Simulation summary

PdInSn intermetallic [F-43m] by DFT-r2SCAN -> real part of the dielectric function at 633 nm 3.7, imaginary part of the dielectric constant at a wavelength of 633 nm 25
Sc4RuAl [C2/c] by DFT-r2SCAN -> real part of the dielectric function at 633 nm -1.8, imaginary part of the dielectric constant at a wavelength of 633 nm 15
Sc6Al2CO [Fm-3m] by DFT-r2SCAN -> real part of the dielectric function at 633 nm 15, imaginary part of the dielectric constant at a wavelength of 633 nm 23
calcium indium tin sulfide CaIn4SnS8 [R3m] by r2SCAN+rVV10 -> real part of the dielectric function at 633 nm 7.6, imaginary part of the dielectric constant at a wavelength of 633 nm 0.60